DFT results

compound, case, functional, remark, calculated mean energy of the majority-spin impurity band in the gap (above the valence band edge) [eV], calculated bottom of the majority-spin impurity band in the gap (above the valence band edge) [eV], calculated top of the majority-spin impurity band in the gap (above the valence band edge) [eV], filling of the majority-spin impurity band in the gap [%], share on Sn of the majority-spin impurity band in the gap [%], share on Sn's neighbors of the majority-spin impurity band in the gap [%]
"Sn-substituted InP (F-43m, 3.12% Sn occupancy on the P site, 6.1×10²⁰ cm⁻³)", "periodic array of neutral dopants, at the undoped r2SCAN+rVV10 lattice, no spin-orbit coupling", r2SCAN meta-GGA, not checked against measurements; its carriers are neither clearly free nor bound; the valence band edge is ill-defined, 0.12, -0.02, 0.29, 79, 21, 18